First-principles data

Within r2SCAN+SOC, HfCl2 (P21/m) is found to have an electronic band gap at the r2SCAN+SOC level of 0.89 eV. Within DFT-r2SCAN, Pd (I4/mmm) is found to have a spectral reflectance R(λ) at 450 nm of 65 %, a spectral reflectance R(λ) at 550 nm of 71 %, a spectral reflectance R(λ) at 633 nm of 76 % and a spectral reflectance R(λ) at 650 nm of 77 %. Within DFT-r2SCAN, InZn2ZrHf (Amm2) is found to have a smallest zinc–zinc separation d_min of 2.50 Å, a first-neighbor distance r(Zn–In) of 2.73 Å, a first-neighbor distance r(Hf–Zn) of 2.85 Å and a first-neighbor distance r(Zr–Zn) of 2.88 Å. Within DFT-r2SCAN, MgIn2Ga2 (P4/mbm) is found to have an unscreened intraband plasma energy of 7.96 eV, a minimum Drude plasma frequency over polarization directions of 7.48 eV, a lowest plasmon excitation energy of 12.10 eV, a −ε1/ε2 at 633 nm of 1.6, a percentage of solar radiation absorbed by an opaque slab of 14 % and a visible light transmittance of a 10 nm film of 12 %. Within r2SCAN+U, Pu2MgK3O9 (Cm) is found to have a total magnetic moment per atom of 0.07 μB per atom. GaRhTi (P63/mmc) was studied in DFT-r2SCAN, where its total magnetic moment per atom equals 0.00 μB per atom. Within DFT-r2SCAN, Al2Pt7CaBa2 (R-3m) is found to have a shear modulus of 45.6 GPa, a Young's modulus of 121 GPa, a Poisson ratio (ν) of 0.33, a theoretical density of 12.2 g/cc, a bulk modulus of 116 GPa and an elastic anisotropy index Aᵁ of 0.27. YPt6B2 (P6/mmm) was studied in DFT-r2SCAN, where its ħω_p equals 5.50 eV, its r.m.s. Fermi speed equals 8.09 ×10⁵ m/s, its bulk resistivity × electron mean free path equals 13.8 ×10⁻¹⁶ Ω m², its lowest free-carrier plasma energy equals 5.30 eV, its largest intraband plasma frequency equals 5.87 eV and its resistivity–mean free path product along the best axis equals 11.4 ×10⁻¹⁶ Ω m². RuCoSc2 (Fm-3m) was studied in DFT-r2SCAN, where its unscreened intraband plasma energy equals 4.02 eV, its minimum Drude plasma frequency over polarization directions equals 3.92 eV, its lowest plasmon excitation energy equals 11.48 eV, its percentage of solar radiation absorbed by an opaque slab equals 45 %, its visible light transmittance of a 10 nm film equals 31 % and its mean imaginary dielectric constant ε₂ due to interband transitions at wavelengths of 800 to 2500 nm equals 32. Al4CdSb4S (R3m) was studied in r2SCAN+rVV10, where its bulk-to-shear modulus ratio equals 1.98, its longitudinal sound velocity equals 4.70 km s⁻¹, its speed of sound (transverse waves) equals 2.58 km s⁻¹, its mean sound velocity vm equals 2.88 km s⁻¹, its Debye temperature equals 281 K and its glass limit of κ_lat equals 0.59 W/(m·K). Within DFT-r2SCAN, Ga2InAg8 (C2/m) is found to have an abs(CQ) for Ga of 9.36 MHz and a highest-frequency Ga NQR line of 4.74 MHz. Ni8In2As (P4/mmm) was studied in DFT-r2SCAN, where its ε2^inter(0.5 eV) equals 64, its ε2^inter(0.75 eV) equals 83, its ε2^inter(1 eV) equals 70, its ε2^inter(1.25 eV) equals 48, its ε2^inter(1.5 eV) equals 31 and its ε2^inter(2 eV) equals 16. Within r2SCAN+U shifted to the HSE06 gap, SmMoO4 (C2/c) is found to have a static index of refraction (electronic only) of 2.26, a high-frequency dielectric constant ε∞ of 5.09, a 589 nm refractive index of 2.36, a Δn (long-wavelength limit) of 0.126, a birefringence Δn at 589 nm of 0.145 and a photon energy hν at the 1 per micron onset of direct absorption of 2.25 eV. Ta3As (I-4) was studied in DFT-r2SCAN, where its Ta 5d partial density of states at the Fermi level per eV per Ta atom equals 0.58, its As 4s partial density of states at the Fermi level per eV per As atom equals 0.007 and its As 4p partial density of states at the Fermi level per eV per As atom equals 0.055. RhNbSb (F-43m) was studied in DFT-r2SCAN, where its shear modulus equals 46.1 GPa, its Young's modulus equals 126 GPa, its Poisson ratio (ν) equals 0.37, its theoretical density equals 8.89 g/cc, its bulk modulus equals 164 GPa and its elastic anisotropy index Aᵁ equals 0.00. TiLaGe (I4/mmm) was studied in DFT-r2SCAN, where its average volume per atom equals 24.0 Å^3/atom.